Relaxed structures from a DFT study of interstitial Ni in BiSbTe3 (P2/m)

They can include metastable forms and reference structures, such as a clean host or a free molecule. Learned potentials proposed many of the starting structures, and made any amorphous part.

A periodic cell (Bi10NiSb10Te30, charge +2), relaxed in r2SCAN+rVV10 with forces of up to 0.19 eV/Å left:
51
Lattice="-7.5259 8.6777 0.0044 5.0161 4.3389 10.3884 2.5098 8.6777 -10.3928" pbc="T T T"
Sb 1.252 10.883 -8.392
Bi -2.495 13.076 -8.347
Te 0.12 8.638 -6.712
Te 0.071 12.967 -6.674
Te 3.662 10.883 -6.586
Te -3.851 15.154 -6.597
Te -1.216 6.445 -3.897
Te -1.185 10.86 -3.859
Te -1.204 15.188 -3.805
Te 2.446 8.665 -3.72
Te -5.093 12.969 -3.728
Te 2.435 13.029 -3.743
Bi -2.465 8.651 -2.195
Sb 1.269 6.435 -2.079
Sb 1.256 10.838 -2.053
Bi -2.484 12.961 -2.084
Sb 1.249 15.149 -2.053
Sb -6.29 10.799 -1.985
Bi 5.024 12.997 -2.025
Bi -2.479 17.322 -2.031
Te 0.029 4.292 -0.05
Te 0.042 8.635 -0.087
Te 3.736 6.477 -0.044
Te -3.752 10.782 -0.036
Te 3.747 10.834 -0.022
Te -0.005 12.956 -0.008
Te 3.749 15.178 -0.02
Te 0.004 17.314 0.01
Te -0.009 21.666 -0.031
Te -3.655 6.635 0.05
Ni -2.21 8.99 1.107
Bi 2.487 4.324 2.044
Sb -1.188 6.54 2.046
Bi 2.526 8.644 2.021
Sb 6.289 10.829 1.951
Bi 2.563 13.047 2.03
Sb -1.226 15.226 1.971
Bi -5.111 8.706 2.116
Sb -1.079 11.02 2.073
Te 5.122 8.636 3.666
Te -2.43 8.656 3.696
Te -2.435 12.988 3.724
Te 1.226 15.207 3.737
Te 1.289 6.491 3.796
Te 1.289 10.805 3.824
Te 3.828 6.489 6.612
Te -3.693 10.837 6.632
Te -0.101 12.984 6.63
Te -0.095 8.625 6.681
Bi 2.566 8.673 8.31
Sb -1.267 10.861 8.343

A periodic cell (Bi10NiSb10Te30, charge +2, atomic moments summing to 1.7 μB), relaxed in r2SCAN+rVV10:
51
Lattice="-7.5259 8.6777 0.0044 5.0161 4.3389 10.3884 2.5098 8.6777 -10.3928" pbc="T T T"
Sb 1.267 10.79 -8.417
Bi -2.452 13.034 -8.335
Te 0.077 8.678 -6.697
Te 0.135 12.948 -6.714
Te 3.797 10.736 -6.605
Te -3.731 15.29 -6.632
Ni -2.468 17.334 -5.206
Te -1.179 6.517 -3.798
Te -1.185 10.867 -3.776
Te -1.283 15.306 -3.799
Te -1.278 19.424 -3.771
Te 2.566 8.68 -3.706
Te -5.131 13.001 -3.713
Te 2.385 13.075 -3.69
Bi -2.457 8.666 -2.058
Bi -2.557 13 -2.067
Bi 4.966 13 -2.062
Sb 1.258 6.464 -1.995
Sb -6.295 10.8 -2.034
Sb 1.215 10.893 -1.995
Sb 1.266 15.24 -1.994
Bi -2.508 17.351 -1.851
Te -3.764 6.493 -0.068
Te 0.008 4.39 0.006
Te 3.742 6.464 0.032
Te 0.001 8.676 -0.009
Te -3.734 10.896 -0.046
Te -0.007 12.96 -0.004
Te 7.487 13 -0.048
Te 3.762 15.181 -0.013
Te 0.046 17.373 0.028
Te 3.77 10.865 0.056
Bi -5.012 8.68 1.846
Sb -1.22 6.449 1.984
Bi 2.453 8.684 2.043
Sb -1.245 10.909 1.985
Sb 6.234 10.9 1.963
Sb -1.228 15.233 2.022
Bi 2.555 4.348 2.054
Bi 2.456 13.032 2.073
Te -2.566 8.664 3.707
Te 5.106 8.677 3.673
Te -2.39 13.038 3.705
Te 1.19 6.483 3.758
Te 1.184 10.839 3.786
Te 1.222 15.221 3.773
Te 3.801 6.472 6.602
Te -0.073 8.671 6.683
Te -0.088 13.025 6.696
Bi 2.573 8.664 8.308
Sb -1.223 10.791 8.403

A periodic cell (Bi10NiSb10Te30, charge +4), relaxed in r2SCAN+rVV10 with forces of up to 0.13 eV/Å left:
51
Lattice="-7.5259 8.6777 0.0044 5.0161 4.3389 10.3884 2.5098 8.6777 -10.3928" pbc="T T T"
Sb 1.224 10.893 -8.358
Bi -2.553 13.044 -8.32
Te 0.065 8.669 -6.677
Te 0.041 12.959 -6.649
Te -3.884 15.144 -6.55
Te 3.655 10.89 -6.546
Te -1.199 6.462 -3.878
Te -1.169 10.894 -3.859
Te 2.446 8.667 -3.756
Te 2.44 13.021 -3.75
Te -1.21 15.206 -3.804
Te -5.09 12.966 -3.737
Bi -2.473 8.67 -2.225
Sb 1.266 6.43 -2.086
Sb 1.264 10.812 -2.098
Bi -2.486 12.978 -2.079
Sb 1.226 15.161 -2.068
Sb -6.313 10.798 -1.987
Bi 5.01 13.001 -2.026
Bi -2.492 17.325 -2.037
Te 0.013 8.635 -0.054
Te -3.777 10.796 -0.056
Te 0.021 4.29 -0.048
Te 3.721 6.48 -0.034
Te 3.745 10.838 -0.001
Te -0.052 12.897 0.048
Te 7.506 12.994 -0.036
Te 3.741 15.2 0.014
Te -0.015 17.292 0.001
Te -3.601 6.717 0.085
Ni -2.279 8.959 1.11
Bi 2.499 8.652 2.034
Sb 6.247 10.88 2.029
Bi 2.518 13.044 2.014
Sb -1.265 15.255 1.966
Bi 2.463 4.344 2.062
Sb -1.188 6.517 2.107
Sb -1.136 11.011 2.086
Bi -5.151 8.701 2.164
Te -2.461 8.605 3.727
Te 5.098 8.65 3.696
Te -2.465 12.977 3.73
Te 1.178 15.203 3.737
Te 1.22 10.806 3.803
Te 1.292 6.49 3.86
Te 3.808 6.503 6.591
Te -3.689 10.856 6.642
Te -0.12 12.994 6.626
Te -0.122 8.632 6.713
Bi 2.559 8.676 8.317
Sb -1.29 10.896 8.365

A periodic cell (Bi10NiSb10Te30, charge +4, atomic moments summing to 1.7 μB), relaxed in r2SCAN+rVV10 with forces of up to 0.13 eV/Å left:
51
Lattice="-7.5259 8.6777 0.0044 5.0161 4.3389 10.3884 2.5098 8.6777 -10.3928" pbc="T T T"
Sb 1.239 10.775 -8.378
Bi -2.453 13.029 -8.33
Te 0.066 8.674 -6.684
Te 0.137 12.953 -6.7
Te 3.771 10.731 -6.556
Te -3.742 15.269 -6.61
Ni -2.529 17.374 -5.204
Te -1.166 6.518 -3.798
Te 2.608 8.723 -3.766
Te -1.17 10.888 -3.792
Te -1.256 15.303 -3.842
Te -5.125 12.999 -3.731
Te 2.379 13.082 -3.716
Bi -2.435 8.675 -2.068
Sb -6.276 10.763 -2.1
Bi -2.547 13 -2.075
Bi 4.976 12.991 -2.083
Sb 1.26 6.444 -2.001
Sb 1.228 10.915 -2.006
Sb 1.259 15.239 -2.02
Bi -2.491 17.352 -1.887
Te -3.765 6.497 -0.067
Te -3.74 10.885 -0.05
Te 0.021 4.434 -0.003
Te 3.75 6.468 0.043
Te 0.003 8.68 -0.007
Te -0.006 12.93 -0.019
Te 7.487 13.004 -0.047
Te 3.77 15.186 0
Te 0.045 17.366 0.027
Te 3.775 10.864 0.054
Bi -5.028 8.679 1.877
Sb -1.211 6.449 1.972
Sb -1.267 10.897 2.003
Sb 6.239 10.912 1.966
Bi 2.554 4.349 2.067
Bi 2.445 8.681 2.054
Bi 2.436 13.023 2.08
Sb -1.242 15.263 2.089
Te -2.59 8.641 3.743
Te 5.096 8.691 3.709
Te -2.395 13.038 3.73
Te 1.177 6.473 3.777
Te 1.169 10.829 3.794
Te 1.219 15.214 3.802
Te 3.804 6.476 6.573
Te -3.769 10.774 6.599
Te -0.062 8.673 6.675
Te -0.068 12.997 6.669
Bi 2.575 8.656 8.298
Sb -1.216 10.772 8.41

A periodic cell (Bi10NiSb10Te30, charge +4, atomic moments summing to 2.9 μB), relaxed in r2SCAN+rVV10:
51
Lattice="-7.5259 8.6777 0.0044 5.0161 4.3389 10.3884 2.5098 8.6777 -10.3928" pbc="T T T"
Sb 1.251 10.874 -8.379
Bi -2.531 13.062 -8.324
Te 0.103 8.672 -6.682
Te 0.066 12.95 -6.652
Te 3.685 10.887 -6.554
Te -3.871 15.149 -6.541
Te -1.192 6.476 -3.863
Te -1.167 10.908 -3.868
Te -1.207 15.204 -3.781
Te 2.439 8.709 -3.709
Te -5.079 13.014 -3.728
Te 2.442 13.041 -3.702
Bi -2.484 8.662 -2.272
Sb 1.269 6.442 -2.086
Sb 1.246 10.856 -2.057
Bi -2.467 13.006 -2.071
Sb 1.256 15.206 -2.07
Sb -6.297 10.789 -2.005
Bi 5.019 13.003 -2.002
Bi -2.494 17.339 -2.013
Te 0.053 4.275 -0.049
Te 3.741 6.491 -0.014
Te -3.645 6.695 0.034
Te -0.042 8.646 -0.027
Te -3.741 10.804 -0.019
Te 3.738 10.847 -0.002
Te -0.017 13.003 0.042
Te 3.77 15.225 0.007
Te 0.01 17.382 0.005
Ni -2.32 8.976 1.19
Bi 2.49 8.671 2.025
Sb 6.272 10.852 2.025
Bi 2.546 13.066 2.033
Sb -1.224 15.272 1.973
Bi 2.497 4.341 2.066
Sb -1.2 6.444 2.058
Sb -1.083 11.117 2.075
Bi -5.163 8.687 2.17
Te 5.095 8.681 3.68
Te -2.433 13.076 3.742
Te 1.251 6.491 3.802
Te -2.441 8.58 3.767
Te 1.265 10.852 3.799
Te 1.218 15.223 3.754
Te 3.802 6.523 6.643
Te -3.69 10.862 6.64
Te -0.11 13.004 6.605
Te -0.078 8.667 6.688
Sb -1.27 10.87 8.349
Bi 2.558 8.69 8.353
Te -2.487 13.018 10.348

A periodic cell (Bi10NiSb10Te30), relaxed in r2SCAN+rVV10 with forces of up to 0.12 eV/Å left:
51
Lattice="-7.5259 8.6777 0.0044 5.0161 4.3389 10.3884 2.5098 8.6777 -10.3928" pbc="T T T"
Sb 1.248 10.881 -8.366
Bi -2.528 13.065 -8.352
Te 0.093 8.673 -6.709
Te 0.029 12.984 -6.662
Te 3.683 10.91 -6.576
Te -3.85 15.156 -6.588
Te -1.204 6.46 -3.85
Te -1.215 10.873 -3.823
Te 2.409 8.695 -3.703
Te -5.103 12.988 -3.704
Te 2.394 13.06 -3.69
Te -1.237 15.17 -3.737
Bi -2.485 8.642 -2.16
Sb 1.225 6.446 -2.046
Sb -6.297 10.821 -1.983
Sb 1.223 10.865 -2.038
Bi -2.503 12.973 -2.036
Bi 5.004 13.014 -2.017
Sb 1.228 15.189 -1.974
Bi -2.525 17.338 -2.027
Te 0.002 8.652 -0.062
Te 0.024 4.312 -0.044
Te 3.743 6.49 -0.021
Te -3.767 6.587 -0.013
Te -3.727 10.739 0.014
Te 3.733 10.849 -0.014
Te 0.017 13.036 -0.043
Te 7.495 13.028 -0.01
Te 3.761 15.215 -0.012
Te -0.011 17.381 -0.007
Ni -2.315 8.586 1.1
Sb -1.185 6.466 2.015
Bi 2.516 8.685 2.045
Sb -1.193 10.857 2.034
Sb 6.279 10.86 1.972
Bi 2.5 13.037 2.034
Sb -1.254 15.198 1.973
Bi 2.524 4.34 2.056
Bi -5.094 8.697 2.102
Te -2.425 8.675 3.706
Te 5.109 8.665 3.663
Te -2.419 13.03 3.702
Te 1.203 15.205 3.736
Te 1.302 6.504 3.807
Te 1.295 10.843 3.81
Te 3.788 6.512 6.64
Te -3.751 10.848 6.633
Te -0.115 13.027 6.64
Te -0.079 8.718 6.699
Bi 2.526 8.675 8.347
Sb -1.287 10.864 8.347

A periodic cell (Bi10NiSb10Te30, charge +1, atomic moments summing to 0.8 μB), relaxed in r2SCAN+rVV10:
51
Lattice="-7.5259 8.6777 0.0044 5.0161 4.3389 10.3884 2.5098 8.6777 -10.3928" pbc="T T T"
Sb 1.259 10.875 -8.398
Bi -2.497 13.068 -8.353
Te 0.116 8.644 -6.714
Te 0.076 12.966 -6.686
Te 3.682 10.893 -6.596
Te -3.852 15.156 -6.609
Te -1.199 6.439 -3.865
Te -1.186 10.851 -3.844
Te -1.211 15.176 -3.789
Te 2.439 8.664 -3.718
Te -5.089 12.954 -3.715
Te 2.432 13.035 -3.73
Bi -2.465 8.646 -2.184
Sb 1.27 6.429 -2.068
Bi -2.477 12.963 -2.07
Sb -6.298 10.797 -1.977
Sb 1.252 10.839 -2.048
Bi 5.021 12.994 -2.019
Sb 1.248 15.163 -2.04
Bi -2.491 17.317 -2.029
Te 0.029 4.292 -0.052
Te 0.043 8.632 -0.091
Te -3.679 6.622 0.033
Te -3.753 10.781 -0.03
Te 3.748 10.836 -0.024
Te 0.005 12.97 -0.009
Te -3.781 15.154 -0.034
Te 3.757 15.186 -0.017
Te 0.002 17.325 0.001
Te -0.007 21.668 -0.021
Ni -2.214 8.967 1.103
Sb 6.292 10.835 1.947
Bi 2.496 4.334 2.03
Sb -1.19 6.532 2.032
Bi 2.527 8.652 2.011
Bi 2.566 13.049 2.02
Sb -1.221 15.229 1.959
Bi -5.101 8.705 2.107
Sb -1.08 11.025 2.056
Te -2.432 8.639 3.692
Te 5.123 8.638 3.655
Te -2.428 13.003 3.702
Te 1.228 15.208 3.724
Te 1.284 6.498 3.789
Te 1.292 10.826 3.796
Te 3.814 6.488 6.625
Te -3.705 10.826 6.635
Te -0.102 12.978 6.647
Te -0.096 8.641 6.692
Bi 2.559 8.668 8.327
Sb -1.274 10.858 8.361

A periodic cell (Bi10NiSb10Te30, charge +3, atomic moments summing to 0.9 μB), relaxed in r2SCAN+rVV10 with forces of up to 0.16 eV/Å left:
51
Lattice="-7.5259 8.6777 0.0044 5.0161 4.3389 10.3884 2.5098 8.6777 -10.3928" pbc="T T T"
Sb 1.223 10.932 -8.459
Bi -2.466 12.927 -8.482
Te 0.169 8.734 -6.694
Te 0.078 13.027 -6.734
Te 3.617 10.855 -6.586
Te -3.785 15.056 -6.507
Ni 2.674 8.572 -6.069
Te -1.197 6.518 -3.801
Te -1.195 15.17 -3.787
Te -1.173 10.873 -3.744
Te -5.113 12.986 -3.721
Te 2.413 13.056 -3.699
Te 2.441 8.694 -3.601
Bi 5.056 12.965 -2.086
Bi -2.395 17.371 -2.09
Sb 1.191 6.392 -2.027
Bi -2.465 8.674 -2.034
Sb -6.315 10.776 -2.017
Bi -2.533 12.993 -2.04
Sb 1.24 15.191 -2.043
Sb 1.199 10.943 -1.949
Te 0 0.016 -0.011
Te 0.004 4.381 -0.022
Te -3.773 6.52 -0.006
Te 0.014 8.692 -0.01
Te -3.762 10.817 0.015
Te 3.808 10.845 0.031
Te 0.011 13.02 -0.006
Te -3.752 15.182 0.044
Te 3.748 15.193 -0.011
Te -0.013 17.345 0.015
Bi 2.571 4.468 1.922
Sb -1.224 6.55 1.991
Sb -1.286 10.822 1.993
Sb 6.248 10.851 1.964
Bi 2.384 12.978 2.006
Bi -5.079 8.679 2.089
Bi 2.467 8.709 2.051
Sb -1.245 15.245 2.091
Te -2.432 8.669 3.703
Te 5.089 8.686 3.72
Te -2.443 12.996 3.696
Te 1.213 6.508 3.757
Te 1.181 10.851 3.78
Te 1.235 15.17 3.764
Te 3.805 6.503 6.597
Te -3.703 10.856 6.578
Te -0.081 8.706 6.676
Te -0.08 13.023 6.696
Bi 2.513 8.675 8.324
Sb -1.226 10.842 8.409

A periodic cell (Bi10NiSb10Te30, charge +3, atomic moments summing to 2.2 μB), relaxed in r2SCAN+rVV10 with forces of up to 0.11 eV/Å left:
51
Lattice="-7.5259 8.6777 0.0044 5.0161 4.3389 10.3884 2.5098 8.6777 -10.3928" pbc="T T T"
Sb 1.266 10.869 -8.39
Bi -2.52 13.043 -8.347
Te 0.11 8.664 -6.705
Te 0.073 12.939 -6.662
Te 3.707 10.871 -6.585
Te -3.846 15.142 -6.569
Te -1.18 6.448 -3.883
Te -1.171 10.877 -3.865
Te -5.079 13.003 -3.753
Te -1.199 15.188 -3.793
Te 2.445 8.68 -3.726
Te 2.443 13.012 -3.714
Bi -2.477 8.638 -2.261
Sb 1.265 6.429 -2.1
Sb 1.252 10.828 -2.07
Bi -2.462 12.998 -2.091
Sb 1.258 15.18 -2.057
Sb -6.287 10.793 -2.001
Bi 5.029 12.988 -2.023
Bi -2.483 17.326 -2.033
Te 0.041 4.288 -0.067
Te -3.732 10.785 -0.055
Te -3.648 6.648 0.025
Te -0.03 8.621 -0.044
Te 3.745 10.827 -0.016
Te -0.006 12.969 0.016
Te -3.778 15.154 -0.03
Te 3.778 15.206 -0.009
Te 0.02 17.346 -0.016
Ni -2.325 8.931 1.162
Sb -1.229 15.243 1.949
Bi 2.501 4.324 2.023
Bi 2.515 8.652 2.014
Sb 6.288 10.847 1.994
Bi 2.556 13.051 2.012
Sb -1.19 6.451 2.089
Bi -5.137 8.672 2.128
Sb -1.09 11.057 2.065
Te 5.118 8.661 3.662
Te -2.421 13.031 3.705
Te 1.215 15.205 3.729
Te 1.277 6.466 3.801
Te -2.411 8.579 3.755
Te 1.273 10.838 3.788
Te 3.814 6.489 6.618
Te -3.69 10.836 6.634
Te -0.106 12.988 6.606
Te -0.084 8.641 6.682
Bi 2.563 8.666 8.323
Sb -1.267 10.858 8.356
Te -2.482 13.009 10.334

A periodic cell (Bi10NiSb10Te30, charge +2, atomic moments summing to 1.6 μB), relaxed in r2SCAN+rVV10 with forces of up to 0.29 eV/Å left:
51
Lattice="-7.5259 8.6777 0.0044 5.0161 4.3389 10.3884 2.5098 8.6777 -10.3928" pbc="T T T"
Bi -2.545 13.017 -8.378
Sb 1.313 10.918 -8.277
Te 0.105 13.015 -6.657
Te 0.123 8.688 -6.636
Te 3.784 10.838 -6.602
Te -3.769 15.178 -6.593
Te -1.165 6.467 -3.789
Te 2.437 8.665 -3.666
Te -1.153 10.828 -3.739
Te -5.032 13.01 -3.663
Te 2.42 13.143 -3.739
Te -1.178 15.193 -3.711
Bi -2.456 8.594 -2.097
Bi 5.013 13.059 -2.136
Sb 1.288 6.459 -1.983
Bi -2.428 13.008 -2.023
Bi -2.489 17.376 -2.023
Sb 1.217 10.707 -1.883
Sb 1.209 15.207 -1.863
Sb -6.102 10.901 -1.847
Te 0.041 4.309 0.008
Te -3.698 6.502 0.009
Te 0.061 8.689 -0.034
Te -3.711 10.8 0.002
Te 3.81 10.877 0.005
Te -3.725 15.182 0.012
Te 3.802 15.178 0.027
Te 0.015 17.366 0.033
Te 0.019 12.982 0.064
Bi 2.582 4.27 1.972
Bi -4.994 8.659 2.047
Bi 2.606 8.769 1.979
Sb -1.203 15.198 2.018
Sb -1.288 6.524 2.08
Sb -1.144 10.879 2.074
Sb 6.32 10.89 2.084
Bi 2.54 13.048 2.057
Te 1.293 6.506 3.663
Te -2.405 8.637 3.741
Te 5.148 8.679 3.704
Te -2.374 12.98 3.697
Te 1.261 10.844 3.801
Te 1.246 15.195 3.786
Ni 1.426 6.471 6.185
Te 3.936 6.52 6.528
Te -0.046 8.502 6.675
Te -3.663 10.854 6.652
Te -0.057 13.038 6.736
Bi 2.54 8.613 8.32
Sb -1.296 11.023 8.535
Te -2.454 12.976 10.349

A periodic cell (Bi10NiSb10Te30, charge +2), relaxed in r2SCAN+rVV10:
51
Lattice="-7.5259 8.6777 0.0044 5.0161 4.3389 10.3884 2.5098 8.6777 -10.3928" pbc="T T T"
Sb 1.335 10.918 -8.345
Bi -2.512 13.013 -8.348
Te 0.148 8.514 -6.662
Te 0.089 13.017 -6.677
Te 3.74 10.886 -6.588
Te -3.935 15.206 -6.583
Ni 1.268 6.532 -5.178
Te -1.077 6.52 -3.777
Te -1.224 10.884 -3.762
Te -1.192 15.186 -3.786
Te 2.376 8.583 -3.679
Te 2.41 13.018 -3.71
Te -5.157 13.208 -3.705
Bi -2.502 8.706 -2.024
Sb -6.34 10.796 -2.024
Sb 1.176 10.859 -2.016
Bi 5.012 12.983 -2.041
Bi -2.5 13.062 -2.02
Sb 1.273 15.185 -2.033
Bi -2.457 17.329 -2.047
Sb 1.266 6.537 -1.813
Te 0.027 0.067 -0.042
Te -3.76 6.521 0.015
Te 3.777 6.535 0.029
Te -3.763 10.821 0.019
Te 3.757 10.844 -0.009
Te 0.007 13.021 0.001
Te 3.767 15.235 0.002
Te 0.022 17.351 -0.032
Te -0.018 4.296 0.069
Te -0.018 8.713 0.054
Sb 6.274 10.85 1.834
Sb -1.268 6.539 2.024
Bi 2.509 12.991 2.034
Bi 2.523 4.389 2.058
Bi -5.04 8.742 2.052
Bi 2.456 8.722 2.056
Sb -1.263 10.877 2.054
Sb -1.177 15.219 2.073
Te -2.443 8.672 3.732
Te 5.153 8.79 3.691
Te -2.406 13.045 3.738
Te 1.217 6.522 3.777
Te 1.198 10.872 3.801
Te 1.239 15.173 3.782
Te 3.797 6.488 6.606
Te -3.721 10.854 6.631
Te -0.06 8.707 6.676
Te -0.083 13.04 6.691
Bi 2.542 8.64 8.364
Sb -1.237 10.833 8.39

A periodic cell (Bi10NiSb10Te30, charge +1, atomic moments summing to 0.8 μB), relaxed in r2SCAN+rVV10 with forces of up to 0.13 eV/Å left:
51
Lattice="-7.5259 8.6777 0.0044 5.0161 4.3389 10.3884 2.5098 8.6777 -10.3928" pbc="T T T"
Sb 1.226 10.878 -8.387
Bi -2.52 13.078 -8.332
Te 0.085 8.658 -6.71
Te 0.051 12.984 -6.668
Te 3.652 10.898 -6.584
Te -3.87 15.166 -6.59
Te -1.207 6.453 -3.85
Te -1.198 10.865 -3.835
Te -1.236 15.18 -3.761
Te 2.424 8.677 -3.707
Te -5.101 12.961 -3.708
Te 2.419 13.059 -3.713
Bi -2.478 8.654 -2.184
Sb 1.258 6.441 -2.053
Bi -2.503 12.966 -2.053
Sb -6.3 10.808 -1.975
Sb 1.24 10.859 -2.045
Bi 5.003 13.015 -2.007
Sb 1.216 15.159 -2.005
Bi -2.511 17.327 -2.012
Te 0.046 8.651 -0.103
Te 0.016 4.314 -0.033
Te 3.731 6.48 -0.024
Te -3.699 6.63 0.046
Te -3.759 10.766 -0.003
Te 3.734 10.849 -0.014
Te -0.019 12.969 -0.003
Te 7.496 13.011 -0.008
Te 3.736 15.198 -0.004
Te -0.013 17.344 0.016
Ni -2.214 8.785 1.086
Bi 2.483 4.333 2.043
Sb -1.182 6.499 2.027
Bi 2.513 8.664 2.021
Sb 6.266 10.848 1.956
Bi 2.519 13.046 2.025
Sb -1.241 15.225 1.975
Bi -5.144 8.711 2.124
Sb -1.158 10.961 2.083
Te -2.463 8.662 3.704
Te 5.103 8.65 3.662
Te -2.447 13.009 3.717
Te 1.207 15.21 3.739
Te 1.279 6.505 3.795
Te 1.25 10.825 3.796
Te 3.804 6.508 6.639
Te -0.112 8.656 6.715
Te -3.726 10.839 6.653
Te -0.119 12.997 6.653
Bi 2.542 8.684 8.343
Sb -1.296 10.861 8.362

A periodic cell (Bi10NiSb10Te30, charge +1, atomic moments summing to 0.8 μB), relaxed in r2SCAN+rVV10 with forces of up to 0.16 eV/Å left:
51
Lattice="-7.5259 8.6777 0.0044 5.0161 4.3389 10.3884 2.5098 8.6777 -10.3928" pbc="T T T"
Sb 1.279 10.874 -8.385
Bi -2.541 13.04 -8.349
Te 0.125 8.694 -6.652
Te 0.083 13 -6.678
Te 3.726 10.867 -6.601
Te -3.825 15.195 -6.617
Te -1.21 6.471 -3.785
Te -1.236 10.856 -3.801
Te -1.205 15.208 -3.775
Te 2.412 8.676 -3.708
Te -5.096 13.017 -3.71
Te 2.418 13.049 -3.682
Sb 1.268 6.465 -2.067
Bi -2.502 8.64 -2.077
Sb 1.261 15.199 -2.058
Sb -6.284 10.818 -2.011
Bi -2.483 12.997 -2.043
Bi 4.993 13 -2.008
Bi -2.522 17.337 -2.029
Sb 1.151 10.806 -1.936
Te 0.016 0.022 0.021
Te 0.009 4.35 0.043
Te -3.765 6.534 0.02
Te 3.752 6.518 0.02
Te -0.017 8.648 0.001
Te -3.712 10.847 0.015
Ni -1.14 10.927 -0.039
Te 3.724 10.857 0.021
Te 3.759 15.184 0.031
Te -0.028 17.376 0.032
Te 0.045 13.122 0.051
Bi 2.497 8.691 2.042
Sb 6.28 10.871 1.99
Bi 2.483 4.372 2.053
Sb -1.265 6.501 2.05
Bi -5.041 8.697 2.076
Bi 2.548 13.056 2.099
Sb -1.273 15.239 2.074
Sb -1.227 10.895 2.422
Te 5.082 8.728 3.709
Te 1.208 6.516 3.785
Te -2.462 8.593 3.81
Te -2.485 13.134 3.824
Te 1.207 15.214 3.802
Te 1.32 10.857 3.9
Te 3.816 6.515 6.671
Te -0.072 8.714 6.715
Te -3.741 10.85 6.653
Te -0.114 13.012 6.694
Bi 2.526 8.678 8.4
Sb -1.297 10.828 8.435

A periodic cell (Bi10NiSb10Te30), relaxed in r2SCAN+rVV10 with forces of up to 0.12 eV/Å left:
51
Lattice="-7.5259 8.6777 0.0044 5.0161 4.3389 10.3884 2.5098 8.6777 -10.3928" pbc="T T T"
Sb 1.185 10.937 -8.442
Bi -2.544 13.098 -8.322
Ni 2.433 8.779 -7.892
Te 0.111 8.666 -6.649
Te 3.716 10.752 -6.605
Te 0.048 13.057 -6.626
Te -3.828 15.336 -6.63
Te -1.199 6.502 -3.773
Te -1.233 10.825 -3.79
Te -1.235 15.212 -3.802
Te 2.412 8.7 -3.671
Te -5.102 13.034 -3.699
Te 2.381 13.014 -3.69
Bi -2.477 13.02 -2.084
Sb 1.248 6.503 -1.97
Bi -2.489 8.651 -2.049
Sb 1.221 10.835 -1.989
Sb -6.257 10.864 -2.003
Bi 4.987 12.998 -2.028
Sb 1.23 15.18 -1.989
Bi -2.508 17.323 -2.028
Te 0.019 4.341 -0.014
Te -3.732 6.474 -0.008
Te 0.005 8.654 0.003
Te 3.716 10.838 -0.004
Te -3.72 10.875 -0.032
Te 0.011 13.023 -0.009
Te -3.766 15.151 0.015
Te 3.709 15.225 -0.023
Te 0.001 17.334 0.004
Bi 2.489 4.293 2.025
Bi -4.886 8.719 1.966
Sb 6.224 10.825 1.977
Sb -1.19 10.863 2.027
Bi 2.507 13.048 2.013
Sb -1.241 15.188 2.031
Sb -1.219 6.513 2.061
Bi 2.512 8.651 2.051
Te 5.08 8.586 3.748
Te -2.32 8.679 3.744
Te -2.417 12.969 3.695
Te 1.232 6.463 3.784
Te 1.268 10.859 3.762
Te 1.221 15.2 3.767
Te 3.816 6.466 6.628
Te -0.068 8.677 6.689
Te -3.73 10.839 6.669
Te -0.09 13.017 6.705
Bi 2.536 8.653 8.318
Sb -1.237 10.809 8.402
Te -2.502 13.002 10.341

A periodic cell (Bi10NiSb10Te30), relaxed in r2SCAN+rVV10 with forces of up to 0.18 eV/Å left:
51
Lattice="-7.5259 8.6777 0.0044 5.0161 4.3389 10.3884 2.5098 8.6777 -10.3928" pbc="T T T"
Sb 1.291 10.872 -8.45
Bi -2.458 13.054 -8.34
Te 0.093 8.715 -6.729
Te 0.147 13.041 -6.719
Te 3.71 10.839 -6.644
Te -3.788 15.224 -6.644
Te -1.235 6.54 -3.774
Te -1.201 10.852 -3.81
Te -1.195 15.21 -3.842
Te 2.418 8.695 -3.726
Te -5.12 13.046 -3.717
Te 2.446 13.03 -3.747
Sb 1.211 6.518 -2.065
Sb 1.257 10.831 -2.081
Bi -2.47 13.048 -2.07
Bi 5.04 12.996 -2.064
Bi -2.493 8.705 -2.028
Sb -6.286 10.865 -2.001
Sb 1.229 15.172 -2.027
Bi -2.45 17.3 -2.001
Ni -1.327 15.3 -0.127
Te 0.02 4.362 -0.01
Te -3.747 6.524 -0.012
Te 3.698 6.52 0.015
Te -7.519 8.687 -0.006
Te 0.016 8.722 -0.014
Te -3.749 10.895 -0.014
Te 3.772 10.871 -0.01
Te 0.005 13.076 -0.045
Te 3.769 15.204 -0.028
Te 0.057 17.412 -0.006
Bi 2.495 4.356 2.049
Sb -1.217 6.548 1.953
Bi -5.018 8.718 2.01
Bi 2.502 8.734 2.016
Sb -1.243 10.888 1.989
Sb 6.285 10.896 1.973
Bi 2.528 13.053 2.008
Sb -1.237 15.232 2.329
Te 1.227 6.545 3.749
Te -2.398 8.686 3.656
Te 5.062 8.797 3.748
Te 1.206 10.904 3.744
Te -2.469 12.938 3.775
Te 1.338 15.22 3.829
Te 3.804 6.526 6.619
Te -0.053 8.719 6.644
Te -3.704 10.846 6.595
Te -0.073 13.071 6.675
Sb -1.239 10.857 8.294
Bi 2.508 8.678 8.356
